DFT results

Compound & Case & Functional & Remark & Result \\
\hline
the reaction NH3* → NH2* + H* on Ir(111) precovered with 2.5 Me-amd per nm² & 1.61 nm² cell, Me-amd: N,N'-dimethylacetamidinate & harmonic transition-state theory on rev-vdW-DF2 & this method missed its lab check on clean surfaces' barriers & log10 of the forward rate constant in s⁻¹ at 200 °C 3.8; log10 of the forward rate constant in s⁻¹ at 300 °C 5.5; log10 of the forward rate constant in s⁻¹ at 400 °C 6.6; log10 of the reverse rate coefficient in s⁻¹ per surface site at 300 °C, for unit coverages of the reacting species 6.1 \\
PF* → F* + P* on Pt(111) & - & harmonic transition-state theory on optB88-vdW//rev-vdW-DF2 & the same calculation in rev-vdW-DF2 missed its lab check on barriers & log10 of the forward rate constant in s⁻¹ at 200 °C -0.1; log10 of the forward rate constant in s⁻¹ at 300 °C 2.2; log10 of the forward rate constant in s⁻¹ at 400 °C 3.8; log10 of the reverse rate coefficient in s⁻¹ per surface site at 300 °C, for unit coverages of the reacting species 11.3 \\
the reaction TiCpCl3* → Ti(cyclo[CCHCHCHCH])Cl3* + H* on Si/Ti-terminated C54-TiSi2(131) (axes a < b < c) & - & harmonic transition-state theory on r2SCAN+rVV10//rev-vdW-DF2 & the same calculation in rev-vdW-DF2 missed its lab check on barriers; the barrier may be too low, as DFT didn't follow the whole path; a much lower path may exist; it probably has a faster way to split & log10 of the forward rate constant in s⁻¹ at 200 °C -4.4; log10 of the forward rate constant in s⁻¹ at 300 °C -1.5; log10 of the forward rate constant in s⁻¹ at 400 °C 0.5; log10 of the reactive sticking probability at 300 °C 0.0 \\
the reaction HCHO* → HCO* + H* on Ru(0001) precovered with 1.9 (MeCp) per nm² & 1.59 nm² cell & harmonic transition-state theory on RPBE//rev-vdW-DF2 & - & log10 of the forward rate constant in s⁻¹ at 200 °C 12.8; log10 of the forward rate constant in s⁻¹ at 300 °C 12.8; log10 of the forward rate constant in s⁻¹ at 400 °C 12.8 \\
the reaction Mo(CH3)Cl3* + H* → MoCl3* + CH4* on Mo(111) & - & harmonic transition-state theory on RPBE//rev-vdW-DF2 & only an estimate, as no saddle converged; further bonds break past the saddle & log10 of the forward rate constant in s⁻¹ at 200 °C, per site at unit coverages 7.4; log10 of the forward rate constant in s⁻¹ at 300 °C, per site at unit coverages 8.6; log10 of the forward rate constant in s⁻¹ at 400 °C, per site at unit coverages 9.4; log10 of the reverse rate coefficient in s⁻¹ per surface site at 300 °C, for unit coverages of the reacting species -0.4 \\
CCHCHCHCCHCHC* → CHCHCHC* + CCHCHC* on Rh(111) precovered with 6.0 O atoms/nm² & slab cell with a surface area of 1.01 nm² & harmonic transition-state theory on r2SCAN+rVV10//rev-vdW-DF2 & the same calculation in rev-vdW-DF2 missed its lab check on clean surfaces' barriers; the layer rearranges into a higher form than its reference, and a lower one may exist; the slab's lower magnetic state isn't used & log10 of the forward rate constant in s⁻¹ at 200 °C 0.9; log10 of the forward rate constant in s⁻¹ at 300 °C 3.0; log10 of the forward rate constant in s⁻¹ at 400 °C 4.6 \\
reaction SiH3N(CH3)2* → N(CH3)2* + SiH3* on Co/Si-terminated CoSi(100) precovered with 3.4 N(CH3)2 per nm² & slab cell with a surface area of 1.17 nm² & harmonic transition-state theory on r2SCAN+rVV10//rev-vdW-DF2 & the same calculation in rev-vdW-DF2 missed its lab check on clean surfaces' barriers; the layer rearranges into a higher form than its reference, and a lower one may exist; it may split as it lands; the barrier may be too high, as the path starts above the reactants' lowest state; the slab's lower magnetic state isn't used; may be too fast, as any rise to the separated fragments isn't counted & log10 of the forward rate constant in s⁻¹ at 200 °C -3.0; log10 of the forward rate constant in s⁻¹ at 300 °C -0.3; log10 of the forward rate constant in s⁻¹ at 400 °C 1.7 \\
the reaction Al(C2H5)2* → Al(C2H5)* + C2H5* on Al/Ru-terminated RuAl(110) & - & harmonic transition-state theory on optB88-vdW//rev-vdW-DF2 & the same calculation in rev-vdW-DF2 missed its lab check on barriers & log10 of the forward rate constant in s⁻¹ at 200 °C 12.3; log10 of the forward rate constant in s⁻¹ at 300 °C 12.3; log10 of the forward rate constant in s⁻¹ at 400 °C 12.3; log10 of the reverse rate coefficient in s⁻¹ per surface site at 300 °C, for unit coverages of the reacting species 10.4 \\
SiICH2CHCH2(ads) → SiCH2CHCH2(ads) + I(ads) on CoSi2(110) with mixed Co/Si termination & - & harmonic transition-state theory on optB88-vdW//rev-vdW-DF2 & the same calculation in rev-vdW-DF2 missed its lab check on barriers; the surface itself rearranges & log10 of the forward rate constant in s⁻¹ at 200 °C 6.0; log10 of the forward rate constant in s⁻¹ at 300 °C 7.1; log10 of the forward rate constant in s⁻¹ at 400 °C 7.9 \\
reaction SiI$_{2}$N(C(CH$_{3}$)(NCH(CH$_{3}$)$_{2}$))(CH(CH$_{3}$)$_{2}$)* → iPr-amd* + SiI$_{2}$* on Ni/Si-terminated NiSi(010) (axes b < a < c) & iPr-amd: N,N'-diisopropylacetamidinate & harmonic transition-state theory on optB88-vdW//rev-vdW-DF2 & the same calculation in rev-vdW-DF2 missed its lab check on barriers & log10 of the forward rate constant in s⁻¹ at 200 °C 6.5; log10 of the forward rate constant in s⁻¹ at 300 °C 7.6; log10 of the forward rate constant in s⁻¹ at 400 °C 8.4; log10 of the reverse rate coefficient in s⁻¹ per surface site at 300 °C, for unit coverages of the reacting species -3.1 \\
the reaction C2H2* → CHC* + H* on Ru/Si-terminated CsCl-type RuSi(110) precovered with 14.4 Si per nm² & 0.97 nm² cell & harmonic transition-state theory on RPBE//rev-vdW-DF2 & the surface itself rearranges; an adsorbed state may be short-lived; the barrier may be too high, as the path starts above the reactants' lowest state; the barrier may be too low, as DFT didn't follow the whole path & log10 of the forward rate constant in s⁻¹ at 200 °C -5.7; log10 of the forward rate constant in s⁻¹ at 300 °C -2.4; log10 of the forward rate constant in s⁻¹ at 400 °C 0.0 \\
ligand loss from adsorbed Al(CH$_{3}$CH(CH$_{2}$)CH$_{3}$)3F to adsorbed Al(CH$_{3}$CH(CH$_{2}$)CH$_{3}$)2F plus adsorbed CH$_{3}$CH(CH$_{2}$)CH$_{3}$ on D0₂₃ ZrAl$_{3}$(110) with Al termination & - & harmonic transition-state theory on RPBE//rev-vdW-DF2 & - & log10 of the forward rate constant in s⁻¹ at 200 °C 4.0; log10 of the forward rate constant in s⁻¹ at 300 °C 5.6; log10 of the forward rate constant in s⁻¹ at 400 °C 6.7; log10 of the reverse rate coefficient in s⁻¹ per surface site at 300 °C, for unit coverages of the reacting species 3.4 \\
reaction HfH(Cp)* → HfH* + (Cp)* on Hf/N-terminated HfN(100) & - & harmonic transition-state theory on r2SCAN+rVV10//rev-vdW-DF2 & the same calculation in rev-vdW-DF2 missed its lab check on barriers & log10 of the forward rate constant in s⁻¹ at 200 °C -7.6; log10 of the forward rate constant in s⁻¹ at 300 °C -4.0; log10 of the forward rate constant in s⁻¹ at 400 °C -1.4; log10 of the reverse rate coefficient in s⁻¹ per surface site at 300 °C, for unit coverages of the reacting species 5.8 \\
reaction SiHCl3* → SiHCl2* + Cl* on Si-terminated IrSi(011) (axes b < a < c) precovered with 2.5 CH2CHCH2 per nm² & slab cell with a surface area of 1.57 nm² & harmonic transition-state theory on rev-vdW-DF2 & this method missed its lab check on clean surfaces' barriers; the barrier may be too high, as the path starts above the reactants' lowest state; the layer rearranges into a higher form than its reference, and a lower one may exist; the saddle is mainly another motion than the bond's breaking; further bonds break past the saddle & log10 of the forward rate constant in s⁻¹ at 200 °C 4.9; log10 of the forward rate constant in s⁻¹ at 300 °C 6.1; log10 of the forward rate constant in s⁻¹ at 400 °C 7.0; log10 of the reverse rate coefficient in s⁻¹ per surface site at 300 °C, for unit coverages of the reacting species -1.1; log10 of the reactive uptake coefficient at 300 °C, excluding site blocking by the layer -6.8 \\
reaction MoH(Cp)* → MoH* + (Cp)* on Si-terminated Mo5Si3(110) & - & harmonic transition-state theory on r2SCAN+rVV10//rev-vdW-DF2 & the same calculation in rev-vdW-DF2 missed its lab check on barriers; the saddle has no imaginary mode on a rigid slab & log10 of the forward rate constant in s⁻¹ at 200 °C -17.2; log10 of the forward rate constant in s⁻¹ at 300 °C -11.9; log10 of the forward rate constant in s⁻¹ at 400 °C -8.2; log10 of the reverse rate coefficient in s⁻¹ per surface site at 300 °C, for unit coverages of the reacting species 10.4 \\
the reaction SiCl4* → SiCl3* + Cl* on Ni(111) & - & harmonic transition-state theory on rev-vdW-DF2 & this method missed its lab check on barriers & log10 of the forward rate constant in s⁻¹ at 200 °C 8.8; log10 of the forward rate constant in s⁻¹ at 300 °C 9.4; log10 of the forward rate constant in s⁻¹ at 400 °C 9.9; log10 of the reverse rate coefficient in s⁻¹ per surface site at 300 °C, for unit coverages of the reacting species -4.8; log10 of the reactive sticking probability at 300 °C -2.7 \\
the reaction Ni(CH2CHCH2)(Cp)* → Ni(Cp)* + CH2CHCH2* on Al/Ni-terminated NiAl(110) precovered with 10.7 H per nm² & 0.94 nm² cell & harmonic transition-state theory on rev-vdW-DF2 & this method missed its lab check on clean surfaces' barriers; DFT didn't follow the whole path; may be too fast, as any rise to the separated fragments isn't counted & log10 of the forward rate constant in s⁻¹ at 200 °C 3.0; log10 of the forward rate constant in s⁻¹ at 300 °C 4.6; log10 of the forward rate constant in s⁻¹ at 400 °C 5.8; log10 of the reactive uptake coefficient at 300 °C, excluding site blocking by the layer -7.7 \\
reaction Si$_{2}$Cl$_{6}$* → 2 SiCl$_{3}$* on Si-terminated NbSi$_{2}$(10$\bar{1}$2) precovered with 13.7 Si per nm² & slab cell with a surface area of 1.53 nm² & harmonic transition-state theory on rev-vdW-DF2 & this method missed its lab check on clean surfaces' barriers; the layer has a lower arrangement that the search missed; DFT didn't follow the whole path; may be too fast, as any rise to the separated fragments isn't counted & log10 of the forward rate constant in s⁻¹ at 200 °C 5.8; log10 of the forward rate constant in s⁻¹ at 300 °C 7.0; log10 of the forward rate constant in s⁻¹ at 400 °C 7.8; log10 of the reactive sticking probability at 300 °C -5.0 \\
reaction Ni(Me-amd)* → Ni* + Me-amd* on Si-terminated NiSi2(111) precovered with 5.2 CH3 per nm² & 1.15 nm² cell, Me-amd: N,N'-dimethylacetamidinate & harmonic transition-state theory on r2SCAN+rVV10//rev-vdW-DF2 & the same calculation in rev-vdW-DF2 missed its lab check on clean surfaces' barriers; the barrier may be too high, as the path starts above the reactants' lowest state; the saddle has no imaginary mode on a rigid slab & log10 of the forward rate constant in s⁻¹ at 200 °C -4.4; log10 of the forward rate constant in s⁻¹ at 300 °C -1.4; log10 of the forward rate constant in s⁻¹ at 400 °C 0.7; log10 of the reverse rate coefficient in s⁻¹ per surface site at 300 °C, for unit coverages of the reacting species 0.6 \\
CNH$_{2}$* decomposition to NH$_{2}$* + C* on Mo/Si-terminated MoSi$_{2}$ (110) of the tetragonal polymorph & - & harmonic transition-state theory on rev-vdW-DF2 & this method missed its lab check on barriers & log10 of the forward rate constant in s⁻¹ at 200 °C 1.0; log10 of the forward rate constant in s⁻¹ at 300 °C 3.2; log10 of the forward rate constant in s⁻¹ at 400 °C 4.8; log10 of the reverse rate coefficient in s⁻¹ per surface site at 300 °C, for unit coverages of the reacting species 0.4 \\
reaction Al(N(CH3)2)2(iPr-amd)* → Al(N(CH3)2)(iPr-amd)* + N(CH3)2* on Al/Cu-terminated η2-CuAl(001) (axes b < c < a) & iPr-amd: N,N'-diisopropylacetamidinate & harmonic transition-state theory on rev-vdW-DF2 & this method missed its lab check on barriers & log10 of the forward rate constant in s⁻¹ at 200 °C 8.6; log10 of the forward rate constant in s⁻¹ at 300 °C 9.4; log10 of the forward rate constant in s⁻¹ at 400 °C 9.9; log10 of the reverse rate coefficient in s⁻¹ per surface site at 300 °C, for unit coverages of the reacting species 7.7; log10 of the reactive sticking probability at 300 °C 0.0 \\
the reaction AlH(CH3)2* → Al(CH3)2* + H* on Al-terminated Al3Ti(110) precovered with 3.6 CH3CH(CH3)O per nm² & 1.4 nm² cell & harmonic transition-state theory on rev-vdW-DF2 & this method missed its lab check on clean surfaces' barriers; the layer rearranges into a higher form than its reference, and a lower one may exist; an adsorbed state may be short-lived; the barrier may be too low, as DFT didn't follow the whole path & log10 of the forward rate constant in s⁻¹ at 200 °C 5.5; log10 of the forward rate constant in s⁻¹ at 300 °C 7.0; log10 of the forward rate constant in s⁻¹ at 400 °C 8.0; log10 of the reverse rate coefficient in s⁻¹ per surface site at 300 °C, for unit coverages of the reacting species -0.4 \\
reaction Al(CH3CH(CH2)CH3)(acac)* → Al(acac)* + CH3CH(CH2)CH3* on Al-terminated Ni2Al3(10-11) & acac: acetylacetonate & harmonic transition-state theory on r2SCAN+rVV10//rev-vdW-DF2 & the same calculation in rev-vdW-DF2 missed its lab check on barriers & log10 of the forward rate constant in s⁻¹ at 200 °C 0.3; log10 of the forward rate constant in s⁻¹ at 300 °C 2.5; log10 of the forward rate constant in s⁻¹ at 400 °C 4.1; log10 of the reverse rate coefficient in s⁻¹ per surface site at 300 °C, for unit coverages of the reacting species 6.0 \\